DFT results

Formula, Method, Shortest adsorbate-to-substrate O–Pt bond distance [Å], Shortest adsorbate-to-substrate P–Pt bond distance [Å], Intra-adsorbate O–P bond length [Å], Intra-adsorbate P–F bond length [Å]
PF₂O adsorbate on Pt(111), rev-vdW-DF2, 2.19, 2.20, 1.53, 1.57